Computed values

According to EAM (force field), Co2AgCu (P2/m) has a Voigt–Reuss–Hill shear modulus of 42.73 GPa, a VRH Young's modulus of 116.4 GPa, a Voigt-Reuss-Hill Poisson ratio ν_VRH of 0.362, a longitudinal wave velocity of the polycrystalline aggregate of 4.643 km s⁻¹, a transverse sound velocity vt of the polycrystalline aggregate of 2.157 km s⁻¹ and a Debye temperature (elastic) of 307.0 K.
According to DFT (PBE), Hf2VO6 (P-3m1, #164) has a magnetic moment per atom of 0.1 Bohr magnetons per atom.
At the DFT (PBEsol) level, a 2D sheet of BiSbTe3 (+1.5% biaxial strain in its plane) shows an ionisation energy of 5.2 eV.
At the DFT-LDA level, NbPtSi2 (Pmmm, #47) shows a near-Fermi-level density of states (DOS, window half-width ≈ 0.2 eV) of 0.568 states/eV per atom and a mean Fermi velocity ⟨vF⟩ of 4.963 10⁵ m/s.
At the DFT (PBE) level, MgS (P63mc, #186) shows a ρ_calc of 2.027 g cm⁻³, an average nearest-neighbor distance ⟨dNN⟩ of 2.465 angstrom, an a-axis lattice constant of 4.034 angstrom, a c-axis length of 19.65 angstrom and an average Mg-site bond length (4 nearest neighbors) of 2.466 angstrom. Experiment gives MgS (Fm-3m) a density of 2.68 g/cm³ (pycnometry).
According to PET-OMat-S+D3(BJ) (machine-learned potential), Rb2ScAgBr6 (P4/mmm, #123) (P4/mmm order with 67% unlike pairs) has an energy relative to the Fm-3m ordering of 18.92 meV/atom.
According to vdW-DF, Ag2V3S6Te (P-62m, #189) (-1.2% uniaxial strain along [1-100]) has a near-Fermi-level density of states (DOS, window half-width ≈ 0.4 eV) of 0.455 states/eV per atom.
At the EAM (force field) level, Fe2PtNi9 (P4/mmm) (remark: without LO-TO splitting) shows a maximum zone-center phonon frequency (no LO-TO splitting) of 309 cm⁻¹.
At the DFT (PBE) level, Cd4Zn2S3Se3 (P3m1, #156) (+0.75% biaxial strain in the (0001) plane) shows an a-axis lattice constant of 4.199 angstrom, a c-axis length of 20.52 angstrom, a ρ_calc of 4.842 g cm⁻³, an average nearest-neighbor distance ⟨dNN⟩ of 2.529 angstrom, a minimum first-shell distance around S of 2.358 angstrom and a maximum first-shell bond length around sulfur of 2.573 angstrom.
According to MACE-MPA-0 (machine-learned potential), Fe3Mn6GeSi2 (P-3m1, #164) has a cell volume per atom of 11 Å³/atom.
According to DFT (PBE), Pt3Zn3AlSn (Amm2, #38) has a cell volume per atom of 16 Å³/atom.
According to Stillinger-Weber (force field), ordered Cd0.8Zn0.2S (Imm2, #44) has a Voigt–Reuss–Hill shear modulus of 37.10 GPa and a VRH Young's modulus of 93.05 GPa.
According to SevenNet-0+D3(BJ) (machine-learned potential), In4TeSeS2 (R3m) has a cell volume per atom of 29 Å³/atom.
According to rVV10, PbSnSe2Te (R3m, #160) has a cell volume per atom of 30 Å³/atom.
At the DFT (PBEsol) level, TaHf2NbSi4 (Pmmm, #47) shows a ρ_calc of 9.539 g cm⁻³, an average nearest-neighbor distance ⟨dNN⟩ of 2.624 angstrom, an a-axis lattice constant of 3.689 angstrom, a unit-cell parameter b of 4.637 angstrom, a c-axis length of 7.564 angstrom and an average Ta-site bond length (4 nearest neighbors) of 2.605 angstrom.
According to DFT (PBE), a 2D sheet of ScSbSe2Te (+2% biaxial strain in its plane) (remark: without LO-TO splitting) has a maximum zone-center phonon frequency (no LO-TO splitting) of 237 cm⁻¹.
At the DFT (PBEsol) level, MnRu2CoGe2 (P3m1) shows a magnetic moment per atom of 0.7 Bohr magnetons per atom.
At the MACE-MPA-0 (machine-learned potential) level, Ba2SbTaO6 (Fm-3m, #225) shows a longitudinal wave velocity of the polycrystalline aggregate of 5.334 km s⁻¹, a transverse sound velocity vt of the polycrystalline aggregate of 2.675 km s⁻¹ and a Debye temperature (elastic) of 355.2 K.
According to PBEsol+D3(BJ), SrTl (Pm-3m, #221) has a near-Fermi-level density of states (DOS, window half-width ≈ 0.2 eV) of 0.536 states/eV per atom and a mean Fermi velocity ⟨vF⟩ of 7.914 10⁵ m/s.
At the DFT (PBE) level, LaYAl2O6 (P-3m1) shows a direction-averaged hole mass mh (harmonic mean) of 1.742 mₑ.
At the MACE-MPA-0 (machine-learned potential) level, LiInTe2 (Fd-3m) shows a transverse sound velocity vt of the polycrystalline aggregate of 1.736 km s⁻¹ and a Debye temperature (elastic) of 190.3 K.
At the r2SCAN meta-GGA level, O3-type NaCrS2 (R-3m, #166) (-3% biaxial strain in the (0001) plane) shows a magnetic moment per atom of 0.8 Bohr magnetons per atom.
According to PET-OMAD-S (machine-learned potential), BaCaPI (Pmm2) has a frequency of the lowest Γ-point optical mode (negative values denote imaginary frequencies) of 19.64 cm⁻¹.
At the r2SCANh level, Sc3InGa2N6 (P3m1, #156) (-2.4% biaxial strain in the (0001) plane) shows a calculated direct band gap of 2.492 eV.
At the PW91 level, V6PN2 (P312, #149) shows a formation enthalpy of -0.7 eV atom⁻¹.
At the DFT (PBE) level, HfZrSe4 (R-3m) (+1.5% biaxial strain in the (0001) plane) shows a near-Fermi-level density of states (DOS, window half-width ≈ 0.2 eV) of 0.293 states/eV per atom.
According to SevenNet-l3i5 (machine-learned potential), ScYAl2O6 (I-42m, #121) has a cell volume per atom of 10 Å³/atom.
At the HSEsol level, a 2D sheet of SnMgO2 (+3% uniaxial strain along a shortest lattice vector, other dimensions held) (remark: doubtful) shows an ionisation energy of 4.5 eV.
At the MACE-MPA-0 (machine-learned potential) level, Bi2FeAlO6 (R3, #146) (remark: not the ground state) shows an elastic constant C44 of 41.17 GPa, a Voigt-Reuss-Hill Poisson ratio ν_VRH of 0.300, a longitudinal wave velocity of the polycrystalline aggregate of 4.592 km s⁻¹, a transverse sound velocity vt of the polycrystalline aggregate of 2.456 km s⁻¹ and a Debye temperature (elastic) of 353.2 K.
At the DFT (PBEsol) level, Cu2CdSiSe4 (I-4, #82) (+0.5% uniaxial strain along [001]) shows a strain averaged over the two transverse directions of -0.200 %.
At the HSE06 hybrid DFT level, Pb3Sn2TiO9 (Pm) shows a calculated direct band gap of 3.358 eV.
According to PBE+D4, AgCuAl2 (Pmm2) has a cell volume per atom of 15 Å³/atom.